Task: estimate the r2SCAN result for As2Cu2Sr in #139 (remark: has imaginary modes).
Answer: phonon ω_min (imaginary modes negative) -44 cm⁻¹ and maximum phonon wavenumber 199 cm⁻¹

Task: estimate the r²SCAN+rVV10 result for SrMgSn2Se4 in P2/m (remark: has imaginary modes).
Answer: phonon ω_min (imaginary modes negative) -65 cm⁻¹, maximum phonon wavenumber 230 cm⁻¹ and maximum longitudinal phonon frequency at the Gamma point 229 cm⁻¹

Q: What does r²SCAN+U+rVV10 give for F2SnV in #12 (remark: has imaginary modes)?
A: The phonon ω_min (imaginary modes negative) is -29 cm⁻¹.

Task: estimate the r2SCAN result for F5Rb2Sb in #63 (remark: has imaginary modes).
Answer: phonon ω_min (imaginary modes negative) -17 cm⁻¹, maximum phonon wavenumber 559 cm⁻¹ and maximum longitudinal phonon frequency at the Gamma point 559 cm⁻¹